Computed values

Meep, on r2SCAN with the gap of HSE06 gives KBaPb₂Hf₂TiTaS₁₂ (P1̄) a WGP extinction ratio at 248 nm of 55.1 dB and a TM transmittance of the wire-grid polarizer at 248 nm of 41 %.
phonons at Γ and the response to a field (r2SCAN+rVV10) gives MgCdSb4 (F222) (temperature: 300, bands: hse06, carriers: holes, doping: 19) a DC dielectric constant specified in the AMSET settings of 20.3 and an effective polar phonon frequency in energy units of 13 meV.